With r2SCAN+rVV10, we obtain for the reaction Al* + 3 F* + 2 PMe3(g) → Al vacancy + AlF3(PMe3)2(g) at a top Al atom (originally bonded to 5 F) on α-AlF3(11-20) (1.39 nm² cell) (remark: not checked against measurements) a ΔE_overall per atom removed of 1.95 eV.

With r2SCAN+rVV10, we obtain for the reaction Zr* + 4 F* + 3 HNMe2(g) → Zr vacancy + ZrF(NMe2)3(g) + 3 HF(g) at a top Zr atom (originally bonded to 6 F; already out on the surface, 6.4 Å from its lattice site) on fluorinated monoclinic ZrO2(-111), with 18.0 F per nm² (in a rebuilt form of the surface, 1.33 nm² cell) (remark: this method missed its lab check on which materials etch; the last uptake includes an O atom's return to its site; the surface has many rebuilt forms, and lower ones may exist; the surface is metastable, as it has a lower form) a ΔE_overall per atom removed of 6.07 eV.

Calculations on the etch reaction YF3(s) + 3 HI(g) → YI3(g) + 3 HF(g) of periodic bulk crystal of YF3 (Pnma) with rev-vdW-DF2//r2SCAN+rVV10 (remark: only r2SCAN+rVV10 has a lab check's verdict) yield a ΔE_overall per atom removed of 4.66 eV.

Calculations on the etch reaction AgCl(s) + CH3OH(g) → Ag(OCH3)(g) + HCl(g) of periodic bulk crystal of AgCl (Fm-3m) with rev-vdW-DF2//r2SCAN+rVV10 (remark: only r2SCAN+rVV10 has a lab check's verdict) yield a ΔE_overall per atom removed of 3.43 eV.

Calculations on the etch reaction CuCl(s) + CH3CN(g) → CuCl(CH3CN)(g) of periodic bulk crystal of CuCl (F-43m) with RPBE//r2SCAN+rVV10 (remark: only r2SCAN+rVV10 has a lab check's verdict) yield a ΔE_overall per atom removed of -0.38 eV.

With RPBE//r2SCAN+rVV10, we obtain for the reaction Sr* + 2 F* + CF3COOH(g) → Sr vacancy + SrF(CF3COO)(g) + HF(g) at a top Sr atom (originally bonded to 7 F) on (111)-oriented SrF2 surface (1.29 nm² cell) (remark: r2SCAN+rVV10 missed its lab check on which materials etch) a ΔE_overall per atom removed of 4.60 eV.

Calculations on the reaction Mg* + 2 HCl(g) + 2 CH3CN(g) → Mg vacancy holding 2 H + MgCl2(CH3CN)2(g) at a top Mg atom (originally bonded to 5 O) on clean MgO(100) slab (1.41 nm² cell) with ωB97M-V//r2SCAN+rVV10 (remark: not checked against measurements) yield a ΔE_overall per atom removed of -0.79 eV.

With ωB97M-V//r2SCAN+rVV10, we obtain for the reaction La* + 3 Cl* + 3 HCOOH(g) → La vacancy + La(HCOO)3(g) + 3 HCl(g) at a top La atom (originally bonded to 8 Cl) on LaCl3(10-10) (1.96 nm² cell) (remark: r2SCAN+rVV10 missed its lab check on which materials etch) a ΔE_overall per atom removed of 4.98 eV.

Calculations on the reaction Sc* + 3 F* + DME(g) → Sc vacancy + ScF3(DME)(g) (DME = 1,2-dimethoxyethane) at a top Sc atom (originally bonded to 5 F) on ScF3(100) at its fivefold site (1.62 nm² cell) with rev-vdW-DF2//r2SCAN+rVV10 (remark: not checked against measurements; includes a rearrangement of the surface; the vacancy's form may be peculiar to r2SCAN+rVV10) yield a ΔE_overall per atom removed of 3.26 eV.

With rev-vdW-DF2//r2SCAN+rVV10, we obtain for the reaction Ca* + 2 F* + 2 SiH4(g) → Ca vacancy + CaH2(g) + 2 SiH3F(g) at a top Ca atom (originally bonded to 7 F) on (111)-oriented CaF2 surface (1.52 nm² cell) (remark: r2SCAN+rVV10 missed its lab check on which materials etch) a ΔE_overall per atom removed of 8.35 eV.

Calculations on the reaction Sn* + 4 F* + HBr(g) → Sn vacancy + SnF3Br(g) + HF(g) at a top Sn atom (originally bonded to 6 F) on SnF4(001) (1.65 nm² cell) with HSE06-D3(BJ)//r2SCAN+rVV10 (remark: r2SCAN+rVV10 missed its lab check on which materials etch) yield a ΔE_overall per atom removed of 3.33 eV.

Calculations on the reaction Hf* + 4 F* + 2 Hdmae(g) → Hf vacancy + HfF2(dmae)2(g) + 2 HF(g) (dmae = 2-dimethylaminoethoxide) at a top Hf atom (originally bonded to 6 F) on HfF4(100) (1.52 nm² cell) with RPBE//r2SCAN+rVV10 (remark: r2SCAN+rVV10 missed its lab check on which materials etch) yield a ΔE_overall per atom removed of 1.49 eV.

With HSE06-D3(BJ)//r2SCAN+rVV10, we obtain for the reaction Ga* + 3 F* + CH3SH(g) → Ga vacancy + GaF2(SCH3)(g) + HF(g) at a top Ga atom (originally bonded to 5 F) on fivefold site on the (01-12) surface of GaF3 (2.01 nm² cell) (remark: r2SCAN+rVV10 missed its lab check on which materials etch) a ΔE_overall per atom removed of 3.88 eV.

Calculations on the reaction Li* + F* + NH3(g) → Li vacancy + Li(NH2)(g) + HF(g) at a top Li atom (originally bonded to 5 F) on (100)-oriented LiF surface (1.18 nm² cell) with ωB97M-V//r2SCAN+rVV10 (remark: r2SCAN+rVV10 missed its lab check on which materials etch) yield a ΔE_overall per atom removed of 5.69 eV.

Calculations on the reaction Sn* + 4 F* + 4 HNMe2(g) → Sn vacancy + Sn(NMe2)4(g) + 4 HF(g) at a top Sn atom (originally bonded to 5 O and 1 F) on fluorinated rutile SnO2(110) (9.3 F/nm²) (1.29 nm² cell) with r2SCAN+rVV10 (remark: this method missed its lab check on which materials etch; sensitive to the slab's thickness) yield a ΔE_overall per atom removed of 8.34 eV.

Calculations on the reaction Co* + 2 Cl* + H2O(g) → Co vacancy + CoCl(OH)(g) + HCl(g) at a top Co atom (originally bonded to 5 Cl) on (10-14)-oriented CoCl2 surface (1.49 nm² cell) with HSE06-D3(BJ)//r2SCAN+rVV10 (remark: r2SCAN+rVV10 missed its lab check on which materials etch) yield a ΔE_overall per atom removed of 3.90 eV.